formula; space group; case; functional; result
RbCu2TaSe4; No. 40; -; DFT-HSE06; "computed smallest direct gap 2.65 eV; computed band gap with SOC 2.61 eV"
Pd4Cu3Al2; No. 164; -; DFT-r2SCAN; "ω_max(Γ) without LO-TO splitting 288 cm^-1; lowest optical phonon frequency 87 cm^-1; r.m.s. frequency √⟨ω²⟩ of the vibrational modes 187.8 cm^-1"
C8N2F4; No. 5; -; r²SCAN+rVV10; net magnetization 0.00 μB/atom
CoPdAs4; No. 10; -; DFT-r2SCAN; "mass density 7.55 g/cm³; energy relative to competing phases 17 meV atom⁻¹; cohesive energy (E_coh) 3.67 eV per atom; DOS at the Fermi level 0.21 per eV per atom"
ZnAlON; No. 29; -; TASK; TASK-calculated energy separation between the lowest direct gap and the fundamental gap 0.00 eV
PbCuF6; No. 2; -; DFT-HSE06; "κ-weighted median phonon MFP (HSE06, BTE, 300 K) 11.5 nm; relative weight of the four-phonon channel in the scattering of phonons that carry heat, from HSE06-based Boltzmann transport at room temperature 18.1 %"
Ti3TaCo8; No. 160; (10-14) slab; DFT-r2SCAN; E_surf 2.63 J m⁻²
CaNi2Ge2; I4/mmm; -; a learned potential, Reuss's bound at 300 K, on a structure that the potential relaxed and DFT didn't; Reuss-averaged bulk modulus BR at room temperature (ML potential) 89.4 GPa
ScMn2Ga5; No. 139; -; DFT-r2SCAN; bulk modulus B0 88 GPa
ZnAl2GeN4; Pmn21; -; r²SCAN+rVV10; net magnetization 0.00 μB/atom
La4Ga2Sn5; No. 10; -; linear response in PBEsol; λep 0.27
SrZrGeO5; No. 15; (100) slab; DFT-r2SCAN; E_surf 0.74 J m⁻²